DFT results

We ran AM05 on Sb substituting for Co in TaCo2Al (Fm-3m) (1 in 16) and found that its density of states within about 0.4 eV of the Fermi level is 0.731 states/eV per atom, its spin polarisation near the Fermi level is -22.22 %, its net spin moment of the cell is 12.39 μB and its largest spin moment on one atom is 0.904 μB.